Calculated properties

crystal, symmetry, functional, remark, result
Dy3CdO2(BH4)2Br4F, P3, HSE06, 4f levels left out, calculated band gap 4.68 eV
TiB3O6, P63cm, r2SCAN, -, bulk modulus 41 GPa
Ca5Bi3, P63/mcm, r2SCAN+rVV10, -, formation energy -1.04 eV per atom
Bi6Zn2Te4Se2S5, P3m1, r2SCAN+rVV10, -, volume 28.1 Å³ per atom
PdSe2O5, C2/c, r2SCAN+rVV10, -, formation energy -0.73 eV per atom
Zr3Ti4N8, R-3m, r2SCAN, -, density 5.76 g/cm³; energy above competing phases 55 meV/atom; cohesive energy 6.76 eV/atom; states at Fermi level 0.29 per eV per atom
CuPF6, R-3, r2SCAN+rVV10, -, magnetic moment 0.00 μB per atom
alpha-Hg2Te2O7, -, HSE06, -, calculated least direct gap 3.09 eV; calculated band gap with spin-orbit coupling 3.04 eV